{"formula": "Ag2ZnSnS4 (silver zinc tin sulfide)", "sg": "No. 121", "xc": "strained cells' stresses (r2SCAN+rVV10)", "P-wave modulus M as provided to AMSET [GPa]": 88}
{"formula": "RbSn3As3", "sg": "No. 62", "xc": "strained cells' stresses (r2SCAN+rVV10)", "P-wave modulus M as provided to AMSET [GPa]": 47}
{"formula": "chalcopyrite copper gallium diselenide", "sg": "No. 122", "case": "temperature: 300, bands: hse06, carriers: electrons, doping: 19", "xc": "strained cells' stresses (r2SCAN)", "P-wave modulus M as provided to AMSET [GPa]": 113}
{"formula": "Mg3ZnTe4", "sg": "P-43m", "xc": "strained cells' stresses (r2SCAN)", "P-wave modulus M as provided to AMSET [GPa]": 61}